First-principles data

an As vacancy near the interface of pseudomorphic In0.5Ga0.5As on InP(001), 0.8 Å into the In0.5Ga0.5As from interface 1, at a site bonded to 1 Ga + 3 In, Fermi level at the VBM of In0.5Ga0.5As, against grey As by HISS (remark: one site in one model; not checked against measurements) → formation energy (charge +3) 2.65 eV, formation energy (charge +2) 2.78 eV, formation energy (charge +1) 2.51 eV, formation energy (charge 0) 3.38 eV, formation energy (charge -1) 4.23 eV
C replacing Si near the SiO2/4H-SiC interfaces on both polar faces (model 3), 5.1 Å into the amorphous SiO2 from interface 1, the Si face, (0001), of 4H-SiC against SiO2, at a site bonded to 4 O, Fermi level at the VBM of 4H-SiC, against graphite and Si by r2SCAN meta-GGA (remark: one site in one model; not checked against measurements) → formation energy (charge 0) 7.64 eV, formation energy (charge -1) 10.55 eV
adsorbed AlH(CH3) on Al-terminated Al3Ti(110) carrying 10.0 pre-adsorbed Cl per nm², supercell area of 1.4 nm² by RPBE//rev-vdW-DF2 (remark: the same calculation in rev-vdW-DF2 missed its lab check on clean surfaces; the surface itself rearranges; the layer rearranges into a lower form than its reference; an adsorbed state may be short-lived; may include a further rebuilding of the surface) → formation energy (against Al(s) and CH4(g)) 0.54 eV
interstitial O near the interface of orthorhombic Hf0.5Zr0.5O2(100) on amorphous SiO2, 4.8 Å into the amorphous SiO2 from interface 1, bonded to 2 Si at charge 0, bonded to 2 Si at charge -2, Fermi level at the VBM of orthorhombic Hf0.5Zr0.5O2, against O2 molecules by HSE06 hybrid DFT (remark: one site in one model; the defect moves or rebonds away from this site; its depth differs with its charge; not checked against measurements) → formation energy (charge -1) 5.19 eV, formation energy (charge -2) 8.27 eV
H_O in a-InScO (In:Sc = 5:1), mean over sites, Fermi level at the conduction band minimum, against ½O2 and ½H2 by DD-PBE0 (remark: a learned potential made the glass; not checked against measurements) → formation energy (charge +1) 3.49 eV
vacant O site near the interface of the ZrO2/SiO2 stack on the (001) face of Si, 2.7 Å into the amorphous SiO2 from interface 3, the second interface of SiO2 with ZrO2, at a site bonded to 1 Si + 1 Zr, Fermi level at the VBM of Si, against O2 molecules by HSE06 hybrid DFT (remark: one site in one model; includes a wider rearrangement of the stack; not checked against measurements) → formation energy (charge +2) 5.41 eV
O vacancy in the interfacial region between HfO2 and the Ga-terminated GaAs(001) substrate, 3.5 Å into the amorphous HfO2 from interface 2, the lower cation-terminated (001) face of GaAs against HfO2, at a site bonded to 2 Hf, Fermi level at the VBM of GaAs, against O2 molecules by HISS (remark: one site in one model; not checked against measurements) → formation energy (charge +1) 4.41 eV, formation energy (charge 0) 6.61 eV
SiClCH3 on the Ni/Si-terminated NiSi(010) surface (b < a < c setting) by RPBE//rev-vdW-DF2 (remark: the same calculation in rev-vdW-DF2 missed its lab check) → formation energy (against CH4(g), SiH4(g), HCl(g) and H2(g)) -0.95 eV
AlH(CH3) adsorbed on Al-terminated γ-TiAl(110) precovered with 17.5 Al per nm², supercell area of 1.37 nm² by RPBE//rev-vdW-DF2 (remark: the same calculation in rev-vdW-DF2 missed its lab check on clean surfaces) → formation energy (against Al(s) and CH4(g)) 0.46 eV, change in adsorption energy from the clean surface (positive if weaker) 0.44 eV
H(ads) on tetragonal WSi2(112) with Si termination and 7.2 O(ads) per nm² already present, supercell area of 1.24 nm² by r2SCAN+rVV10//rev-vdW-DF2 (remark: the same calculation in rev-vdW-DF2 missed its lab check on clean surfaces; the surface itself rearranges; the layer rearranges into a lower form than its reference; the search may have missed a lower arrangement of the layer; may include a further rebuilding of the surface) → formation energy (against H2(g)) -0.54 eV, change in adsorption energy from the clean surface (positive if weaker) 0.15 eV
H interstitial near the Al2O3/4H-SiC(0001) interface, 3.8 Å into the amorphous Al2O3 from interface 2, the C face, (000-1), of 4H-SiC against Al2O3, bonded to 2 O at charge +1, bonded to 1 O at charge -1, Fermi level at the VBM of 4H-SiC, against H2 molecules by HSE06 hybrid DFT (remark: one site in one model; involves a charge that breaks a bond of the interface's own; the H stays a proton, with its electrons on the stack's own atoms; not checked against measurements) → formation energy (charge -1) 0.43 eV
Ir(C2H4)2Cp adsorbed on Ir(111) precovered with 3.7 NH per nm², supercell area of 1.61 nm² by RPBE//rev-vdW-DF2 (remark: the same calculation in rev-vdW-DF2 missed its lab check on clean surfaces; the layer has a lower arrangement that the search missed; the search may have missed a lower arrangement of the layer) → formation energy (against Ir(C2H4)2Cp(g)) 0.10 eV
CH3N(CH)CH adsorbate on Pt(111) by optB88-vdW//rev-vdW-DF2 (remark: the same calculation in rev-vdW-DF2 missed its lab check) → formation energy (against CH4(g), NH3(g) and H2(g)) 2.70 eV
N on O's site near the interface of amorphous Al2O3 on amorphous InGa3Zn2O8, 1.8 Å into the amorphous Al2O3 from interface 1, at a site bonded to 2 Al + 1 Ga, Fermi level at the VBM of amorphous InGa3Zn2O8, against N2 molecules and O2 molecules by HISS (remark: one site in one model; includes a wider rearrangement of the stack; not converged with the cell's size; not checked against measurements) → formation energy (charge +3) -1.57 eV
interstitial H near the interface of HfO2 on GaN(0001), 0.1 Å into the GaN from interface 2, the N face, (000-1), of GaN against HfO2, bonded to 1 N at charge +1, bonded to 3 Hf at charge -1, Fermi level at the VBM of GaN, against H2 molecules by HISS (remark: one site in one model; not checked against measurements) → formation energy (charge +1) -3.21 eV
interstitial Zn near the a-SiO2/a-InGaZnO4 interface (model 2), 0.7 Å into the amorphous SiO2 from interface 1, bonded to 4 O at charge +2, bonded to 4 O at charge 0, Fermi level at the VBM of amorphous InGaZnO4, against hcp Zn by HSE06 hybrid DFT (remark: one site in one model; a hybrid's energy for a metal is a doubtful reference; not checked against measurements) → formation energy (charge +1) -2.16 eV
H interstitial near the interface between HfO2/SiO2 and Si0.75Ge0.25(001) strained to Si, 1.4 Å into the amorphous SiO2 from interface 1, the upper (001) face of Si0.75Ge0.25 against SiO2, bonded to 2 Si at charge +1, bonded to 1 Si at charge -1, Fermi level at the VBM of Si0.75Ge0.25, against H2 molecules by HISS (remark: one site in one model; its depth differs with its charge; not checked against measurements) → formation energy (charge +1) 0.60 eV
adsorbed CH2CH2I on Rh(111) with preadsorbed CO at 9.9 per nm², supercell area of 1.01 nm² by rev-vdW-DF2 (remark: this method missed its lab check on clean surfaces) → formation energy (against CH4(g), HI(g) and H2(g)) 1.50 eV
CH2CH(CH2)NC(CH3)NC(CH2)CH2 adsorbate on NiAl(100), Al-terminated by rev-vdW-DF2 (remark: this method missed its lab check) → formation energy (against CH4(g), NH3(g) and H2(g)) 4.48 eV
Ti(N(CH3)2)Cl2 adsorbed on a (0001)-oriented Ti5Si3 substrate with a mixed Si/Ti terminating layer by optB88-vdW//rev-vdW-DF2 (remark: the same calculation in rev-vdW-DF2 missed its lab check; the program warned about an electronic state) → formation energy (against Ti(s), CH4(g), NH3(g), HCl(g) and H2(g)) -4.74 eV
interstitial F near the interface of amorphous Al2O3 on amorphous InGaZn4O7, 3.7 Å into the amorphous Al2O3 from interface 1, bonded to 1 Al at charge +1, bonded to 2 Al at charge -1, Fermi level at the VBM of amorphous InGaZn4O7, against F2 molecules by r2SCAN meta-GGA (remark: one site in one model; includes a wider rearrangement of the stack; the defect moves or rebonds away from this site; its depth differs with its charge; not checked against measurements) → formation energy (charge +1) -1.36 eV
CH3CHI adsorbate on Mo(110) precovered with acetylacetonate (acac) at an areal density of 2.3 nm⁻², 1.75 nm² cell, acac: acetylacetonate by optB88-vdW//rev-vdW-DF2 (remark: the same calculation in rev-vdW-DF2 missed its lab check on clean surfaces; an adsorbed state may be short-lived; the layer has a lower arrangement that the search missed) → formation energy (against CH4(g), HI(g) and H2(g)) 0.88 eV
Rh(CH2CHCH2) adsorbed on Al/Rh-terminated RhAl(110) precovered with 3.0 Cl per nm², 1.01 nm² cell by optB88-vdW//rev-vdW-DF2 (remark: the same calculation in rev-vdW-DF2 missed its lab check on clean surfaces; the layer rearranges into a higher form than its reference, and a lower one may exist) → formation energy (against Rh(s), CH4(g) and H2(g)) 2.88 eV, change in adsorption energy from the clean surface (positive if weaker) 0.03 eV
TaCp adsorbed on Si-terminated TaSi2(10-12) precovered with 15.7 Si per nm², supercell area of 1.53 nm² by r2SCAN+rVV10//rev-vdW-DF2 (remark: the same calculation in rev-vdW-DF2 missed its lab check on clean surfaces; the layer has a lower arrangement that the search missed; the layer is metastable) → formation energy (against Ta(s), CH4(g) and H2(g)) 3.92 eV, change in adsorption energy from the clean surface (positive if weaker) -0.12 eV